Simulation summary

We ran r²SCAN on AgLa₂O₆Pt [C2/m] and found that its energy above hull is 54 meV/atom, its cohesive energy is 5.45 eV/atom, its density is 8.11 g/cm³ and its formation energy with spin-orbit coupling is -2.114 eV/atom.